Calculated properties

crystal & space group & system & theory & volume [Å^3/atom] \\
\hline
BaLaMn2S5 & P4/mmm & +0.75% biaxial strain in the (001) plane & GGA-PBEsol & 21.6 \\
ZnInSnN3 & Cc, monoclinic & - & HSE & 14.2 \\